Formula	Case	Theory	Remark	Shortest bond from adsorbate Cl to surface Nb [angstrom]
adsorbed HCl on bare Nb(110)	associative (non-dissociative) adsorption at 0.81 nm⁻²	rev-vdW-DF2	at best metastable, as a reacted form is lower in r2SCAN+rVV10	2.77